At the r2SCAN meta-GGA level, an interstitial oxygen atom paired with a substitutional phosphorus atom on the copper site in Cu (space group Fm-3m) (3.24 Å pair in a 108-site cell, 3 host atoms common to both first shells, O–Cu coordination number 6) (remark: not checked against measurements; may not be converged with the k-mesh) shows a binding energy (positive if they attract) of 0.016 eV.

According to ωB97X-D3(BJ), gaseous W(CH3O)(OH)Cl2 has a dipole moment of 3.01 D.

According to LAK ΔSCF on r²SCAN geometries, a Zn atom (neighbours O at 1.90, 1.97 and 2.03 Å; H at 1.78 Å; nearest metal Zn at 3.01 Å; 1.78 Å from the defect) at an O vacancy holding two H (charge +2; as one H on metal and a hydroxyl; the missing O was bonded to 3 In and 1 Zn; nearest metals In at 1.8 Å, Zn at 2.0 Å, In at 2.4 Å, In at 2.6 Å and Ga at 3.5 Å) in amorphous InGaZnO<sub>4</sub> (a-InGaZnO<sub>4</sub>) (remark: not checked against measurements; a learned potential made the glass; includes a lasting rearrangement of the glass; without the cell's charged background, about 0.2 eV higher per unit of positive charge) has a core-level Zn 2p binding-energy shift (relative to its element's mean in the defect-free film) of 1.32 eV.

According to r²SCAN+rVV10, the reaction O-Mo(NtBu)2(NMe2)* → O-MoH(NtBu)2* + MeN=CH2 (β-hydride elimination; following O-H* + Mo(NtBu)2(NMe2)2 → O-Mo(NtBu)2(NMe2)* + HNMe2; the grafted Mo is bonded to one O of the surface) on α-cristobalite SiO<sub>2</sub>(101) with single silanols (one OH per surface Si) at 4.9 per nm² (A = 1.63 nm² per surface cell) has a zero-point correction to the activation barrier of -0.12 eV and a zero-point correction to the reaction energy (to the separated products) of -0.19 eV.

At the harmonic transition-state theory on r²SCAN+rVV10//rev-vdW-DF2 level, CHOH(a) → COH(a) + H(a) on the Ni(111) facet (remark: the same calculation in rev-vdW-DF2 missed its lab check on barriers) shows a log10 of the forward rate constant in s⁻¹ (200 °C) of 12.5, a log10 of the forward rate constant in s⁻¹ (300 °C) of 12.6, a log10 of the forward rate constant in s⁻¹ (400 °C) of 12.7 and a log10 of the backward rate constant in s⁻¹ (300 °C, per site at unit coverages) of 5.8.

At the harmonic transition-state theory on optB88-vdW//rev-vdW-DF2 level, the elementary step Ru(PF<sub>3</sub>)* + * → Ru* + PF<sub>3</sub>* on Ru(0001) (remark: the same calculation in rev-vdW-DF2 missed its lab check on barriers) shows a log10 of the backward rate constant in s⁻¹ (300 °C, per site at unit coverages) of 8.4.

At the PBE0-D3(BJ)//ωB97X-D3(BJ) level, gaseous SO2H2 (name: dihydridodioxosulfur) (remark: not checked against measurements; the ion is at best metastable) shows an adiabatic ionization energy of 11.60 eV and an anion vertical detachment energy of 1.66 eV.

At the optB88-vdW//rev-vdW-DF2 level, the reaction SiBrI* → SiBr* + I* on Si-terminated tetragonal MoSi2(112) (remark: not checked against measurements; the surface itself rearranges) shows a reaction energy (each species adsorbed separately) of -0.22 eV.

At the r²SCAN+rVV10 level, the band of the Mo-Si stretch of Si bonded to two Ge, Mo and Si (mixed with the motion of the slab's own bonds; one mode per cell) at the reacting site after the step Si-H* + MoO2Cl2 → Si-MoO2Cl* + HCl on hydrogen-terminated Si<sub>0.5</sub>Ge<sub>0.5</sub>(100) (2×1 reconstruction, one hydrogen atom at each end of every dimer) (in-plane cell area of 1.2 nm²) (remark: one random arrangement of the alloy; the product may have lower forms; less sure, as it couples to atoms that were held) shows a harmonic wavenumber of 393 cm-1 and a harmonic wavenumber with D in place of H of 393 cm-1.

At the DD-r²SCAN level, Cu on the Y site in cubic Y<sub>2</sub>O<sub>3</sub> (energetically preferred configuration in each charge state) (remark: its two charges lie on unlike sites or axes; not checked against measurements) shows a transition level above valence band (0/-1) of 2.17 eV, a pressure coefficient of the transition level's height above the valence band (0/-1) of 64 meV/GPa and a pressure coefficient of the transition level's depth below the conduction band (0/-1) of -35 meV/GPa.

According to LAK + Landauer transport, the rock-salt TiC(001) / bcc W(110) junction (stacking from bottom to top, 5:7 coincidence cell, strain ≤ 1.8%, close-packed rows rotated by 9° from one crystal to the next) (remark: the same calculation in r2SCAN missed its lab check on sharp joins of pure metals; an idealized interface) has a specific resistance of 7.93 fΩ m², a mean electron reflection probability (incident from the lower TiC) of 67.7 %, a mean electron reflection probability (incident from the upper W) of 86.7 % and a Landauer conductance per area of 0.09738 ×10¹⁵ S/m².

At the r2SCAN meta-GGA level, C in an interstitial position in c-Si (charge -1, Cs symmetry, local vibrational mode: the 2nd highest of 2) shows a share of the mode's kinetic energy (on the defect's C) of 0.74, a share of the mode's kinetic energy (on a Si 1.76 Å from the defect's C) of 0.20, a share of the mode's kinetic energy (on a Si 1.80 Å from the defect's C) of 0.05 and an angle of the motion from a ⟨100⟩ direction (for the defect's C) of 23 degrees.

According to RPBE//rev-vdW-DF2, CH<sub>3</sub>N(ads) → CH<sub>3</sub>(ads) + N(ads) on Al-terminated θ-phase CuAl<sub>2</sub>(001) has an activation barrier from the adsorbed reactant of 1.76 eV.

According to PBEsol ΔSCF on r²SCAN+rVV10 geometries, a C atom (bonded to H and 2 O) of intact adsorbed HCOOH on Ir(111)-(2×2) with 0.25 ML of O in fcc sites (surface coverage 0.98 nm⁻²) has a core-level C 1s binding energy (from the Fermi level, calibrated to one measured line) of 287.42 eV.

According to RPBE//rev-vdW-DF2, the reaction Rh(EtCp)(CO)* → Rh(EtCp)* + CO* on Rh(111) has an activation barrier from the adsorbed reactant of 0.06 eV.

According to r²SCAN+rVV10, the reaction O-H* + InEt3 → O-InEt2* + C2H6 (first ligand exchange) on hydroxylated rutile SnO<sub>2</sub>(110) with 4.7 on-top OH and 4.7 bridging OH per square nanometre (A = 1.29 nm² per surface cell) (remark: this method missed its lab check on barriers; a lower path may exist; other bonds change too; sensitive to the slab's thickness) has an activation barrier (from the adsorbed state) of 0.18 eV, a transition-state energy (relative to the separated reactants) of -0.81 eV, a reverse barrier (from the adsorbed products) of 1.69 eV and an overall barrier (largest rise from any state to a later one, desorption included) of 0.28 eV.

According to optB88-vdW//rev-vdW-DF2, the reaction (EtCp)* → cyclo[C(CHCH3)CHCHCHCH]* + H* on Al/Ni-terminated NiAl(110) (remark: the same calculation in rev-vdW-DF2 missed its lab check) has an activation barrier from the adsorbed reactant of 0.84 eV.

At the LAK on r²SCAN geometries level, F-43m SiGe containing 3.7×10²⁰ cm⁻³ of B_Si defects (1.56% of Si sites) (ordered alloy, periodic dopants in charge state q = 0, undoped lattice parameters from r2SCAN, w/o SOC) (remark: not checked against measurements) shows a dopant scattering potential for holes (rms matrix element times cell volume, between states 0.49 Å⁻¹ apart and 0.26 eV from the band edge) of 22 eV Å³.

According to r2SCAN meta-GGA, the complex formed by N on the C site and H in an interstitial position in 4H-SiC (polytype 4H, defect charge 0, C position with 4-fold Si coordination at 1.89 Å) has a Bader charge of C (mean over 2 atoms 3.2 Å from the defect's centre) of -2.73 e, a Bader charge of C (one atom 3.4 Å from the defect's centre) of -2.71 e, a Bader charge of Si (mean over 2 atoms 3.6 Å from the defect's centre) of 2.73 e and a Bader charge of C (one atom 3.8 Å from the defect's centre) of -2.74 e.

At the rev-vdW-DF2 level, an ordered monolayer of the carboxylic acid C9H18O2 (R-COOH → RCOO* + H*, R = octyl, H* on a surface anion) on bare monoclinic HfO2(001) (remark: not checked against measurements; a small difference, which magnifies errors; at one density or more, includes a rearrangement of the surface) shows a reaction energy per added molecule (on going from 2.53 to 3.79 per nm², negative if favourable) of -2.5 eV.

According to r2SCAN meta-GGA, polar orthorhombic (Pca21) ZrO2 with Ce on 12.5% of the cation sites ((111) film at +2% biaxial strain, one quasi-random Zr28Ce4O64 cell, single domain, axis 1 the long one and 3 along the polarization as counted from fluorite) (remark: not checked against measurements) has an elastic constant C11 of 241 GPa, an elastic constant C22 of 352 GPa, an elastic constant C33 of 354 GPa, an elastic constant C23 of 115 GPa, an elastic constant C13 of 67 GPa and an elastic constant C12 of 87 GPa.

According to ωB97M-V//ωB97X-D3(BJ), the gas-phase dissociative electron attachment e⁻ + Nb(O)Me2 → Nb(O)Me + CH3⁻ (remark: not checked against measurements) has a thermochemical threshold energy at 0 K of 2.95 eV.

At the transition-state theory on optB88-vdW//r²SCAN+rVV10 level, the reaction N-H* + Hf(OtBu)4 → N-Hf(OtBu)3* + tBuOH (Hf(OtBu)4 = tetrakis(tert-butoxo)hafnium) at a full inhibitor layer of butanal (bound by butanal → C4H8O*; 0.9 per nm²) on amorphous Si<sub>3</sub>N<sub>4</sub> surface with 4.3 NH<sub>2</sub> nm⁻² and 4.3 NH nm⁻² (1.16 nm² supercell, gas pressure 10 Pa) (remark: not checked against measurements; an unconfirmed saddle; its edge-sharing tetrahedra may be unusually reactive; one patch of a glass that a learned potential made; the slab has a lower form; with estimated vibrations) shows a log10 of the reverse rate constant in s⁻¹ (250 °C) of 7.7 and a log10 of the reaction probability per collision (250 °C) of -0.6.

At the r2SCAN meta-GGA level, an O atom (bonded to 3 In and 1 Ga at 1.95 to 2.45 Å) in amorphous mixed oxide of indium, gallium and zinc in the atomic proportions 2:1:1 (defect-free, melt-quenched sample 7) (remark: such values missed their lab check; a learned potential made the glass) shows a quadrupole coupling C_Q of ¹⁷O of 2.72 MHz and a field-gradient asymmetry η of 0.83.

At the binary-encounter-Bethe (BEB) theory on Hartree-Fock orbitals with an ωB97M-V threshold level, gaseous SiEt (name: ethylsilicon) (remark: not checked against measurements) shows a peak total electron-impact ionization cross section of 9.87 Å² and an electron energy at the peak of the ionization cross section of 60 eV.

At the PBEsol on rescaled r²SCAN geometries level, a free-standing 0.76 nm diameter [100] nanowire of W (space group Im-3m) (9 atoms per repeat, 300 K, current along the wire) (remark: not checked against measurements) shows a ballistic conductance of 12.7 G₀, a ballistic conductance per cross-sectional area of 2.20 ×10¹⁵ S/m², a ratio to the bulk's ballistic conductance per area of 2.22 and a ratio to the bulk's conductivity (at the same constant relaxation time) of 1.77.

At the r²SCAN-D4//ωB97X-D3(BJ) level, MgCl(SH) → Mg(SH) + Cl (gas phase) (remark: not checked against measurements) shows a bond dissociation energy at 0 K of 4.71 eV.

According to PBEsol on HSE06 geometries, Al on Ga's site next to interstitial O in beta-Ga2O3 (space group C2/m) (charge +1, spin 1/2, on the Ga site with 6 O at a mean 2.00 Å, about C1 symmetry, nucleus: O with 3 Ga at 1.84 to 1.94 Å, 2.61 Å from the atom with the most spin) has an isotropic ¹⁷O hyperfine coupling a of -6.99 MHz, an axial ¹⁷O hyperfine coupling b (A∥ = a + 2b) of -7.00 MHz, a quadrupole coupling eQVzz/h of ¹⁷O of 5.23 MHz and a net spin on the atom (in its Voronoi cell) of 0.042 electrons.

According to ωB97M-V//ωB97X-D3(BJ), gas-phase abstraction from HfI<sub>4</sub> by atomic hydrogen to form HfI<sub>3</sub> and HI (remark: this method missed its lab check on activation energies; the saddle lies below the separated products; a lower saddle may exist; part of the path wasn't followed, so the barrier may be higher; strong spin-orbit coupling is left out) has a transition-state enthalpy at 298 K (relative to the separated reactants, doublet path) of 38.6 kJ/mol.

At the PBE0-D3(BJ)//ωB97X-D3(BJ) level, the gas-phase silylation Si(CH3)4 + SiH4 → CH3Si(CH3)2SiH3 + CH4 (remark: not checked against measurements) shows a reaction enthalpy at 298 K of -4.7 kJ/mol.

According to DD-PBE0 on HSE06 geometries, N on the O site in theta-Al<sub>2</sub>O<sub>3</sub> (charge +2, spin 1/2, on the O site with 3 Al at a mean 1.83 Å, about C1 symmetry, nucleus: Al with 4 O at 1.72 to 1.85 Å, 2.7 Å from the atom with the most spin) has a quadrupole coupling eQVzz/h of ²⁷Al of 13.7 MHz and a net spin on the atom (in its Voronoi cell) of 0.000 electrons.

According to PBEsol + defect scattering theory, In on Al's site in Al (space group Fm-3m) has a residual resistivity in the dilute limit of 0.271 μΩ cm per at.%.